DFT results

Formula	Case	Theory	Remark	Infrared intensity (per cell, field normal to the surface) [km/mol]
Q³ α-cristobalite SiO2(101) surface (4.9 SiOH nm⁻²)	band of the Si-O stretch of O bonded to Ga and Si (mixed with the Ga-O stretch of O bonded to Ga and Si; one mode per cell) at the reacting site after the step Ga-O-H* + HfCl4 → Ga-O-HfCl3* + HCl (earlier: GaMe3 binds at O-H and loses Me as CH4, then H2O replaces the grafted group's Me with OH, releasing CH4 (twice)), supercell cross-section 1.6 nm²	r2SCAN+rVV10	not checked against measurements; the product may have lower forms	300